Simulation summary

| Crystal | Symmetry | Theory | Calculated band gap [eV] |
|---|---|---|---|
| Sc2BiSb | P4/mmm | r²SCAN+rVV10 | 0.0 |
| AlSbO4 | Cmmm | HSE06 | 3.8 |